Calculated properties

- O-site Cl dopant in a-InGaZnO4, at an O site originally bonded to Ga at 1.83 Å, Ga at 1.85 Å, Zn at 1.96 Å: DFT-HSE06 (remark: a learned potential made the glass; not checked against measurements; one site in one model) incorporation energy of ½Cl2 into the O vacancy (initial charge 0, final charge +1, Fermi energy at the CBM, negative if exothermic) -1.92 eV, incorporation energy of ½Cl2 into the O vacancy (initial charge +2, final charge +1, Fermi energy at the CBM, negative if exothermic) -1.98 eV